RbTlBr3 (C2/m) / r²SCAN / enthalpy of formation -1.18 eV/atom
NaBeF<sub>3</sub> (Pm-3m) / r²SCAN / atomic volume 8.7 Å³/atom